Calculated properties

PBEsol ΔSCF on r2SCAN geometries run on metal-insulator-metal stack of monoclinic (010) HfO2 with (001) TiN electrodes and an additional oxygen dose of 3.7 × 10¹⁴ atoms/cm², O atom (bonded to 1 Al at 1.84 Å and 2 Hf at 2.02 to 2.15 Å; bonded to the added Al; 4.1 Å into the monoclinic HfO2(010) from the electrode's outer plane) at Al on Hf's site (3.3 Å into the monoclinic HfO2(010) from the electrode's outer plane) in a stack (remark: atoms' shifts narrowly missed their lab check; one small model of the interface) finished: ΔEB(O 1s) relative to the same atom in the defect-free system = -0.04 eV, initial-state term of ΔEB(O 1s) relative to the same atom in the defect-free model = -0.18 eV, O 1s chemical shift due to final-state effects, relative to the same atom in the defect-free system = 0.14 eV
binary-encounter-Bethe (BEB) theory on Hartree-Fock orbitals with an ωB97M-V threshold run on gaseous Hf(SiMe3)Cl3, name: trichloro(trimethylsilyl)hafnium (remark: not checked against measurements; Hartree-Fock's electronic state may differ from DFT's) finished: electron-impact total ionization cross section (TICS) at 70 eV = 24.6 Å², electron-impact total ionization cross section (TICS) at 100 eV = 23.6 Å², electron-impact total ionization cross section (TICS) at 200 eV = 18.4 Å², electron-impact total ionization cross section (TICS) at 500 eV = 10.6 Å², electron-impact total ionization cross section (TICS) at 1000 eV = 6.36 Å²
r²SCAN run on low-density amorphous InGaZnO4 (4.75 g/cm³), Zn atom (bonded to 4 O; 3.98 Å from the defect) at interstitial H (charge -1; as a hydroxyl; nearest metals Ga at 2.4 Å, Ga at 2.5 Å, Zn at 2.5 Å, Zn at 3.2 Å and In at 3.4 Å) (remark: not checked against measurements; a learned potential made the glass; metals trap two of the electrons, and in HSE06 such forms are almost never as stable as charge +1; includes a lasting rearrangement of the glass; without the cell's charged background, about 0.2 eV higher per unit of positive charge; with the core hole its sign may differ) finished: initial-state Zn 1s core-level binding energy shift relative to the Zn average in the defect-free film = -0.46 eV, Zn 1s binding energy shift without final-state effects, relative to the same atom in the absence of the defect = 0.05 eV
rev-vdW-DF2 run on the reaction Ru(EtCp)(dmpd)* + O* → Ru(cyclo[C(CH2CH3)CCHCHCH])(dmpd)* + OH* on Ru(10-15), dmpd: 2,4-dimethylpentadienyl (remark: this method missed its lab check; the barrier may be far too high, as the path may not begin at the reactant's lowest pose) finished: barrier height from the separately adsorbed reactants = 1.52 eV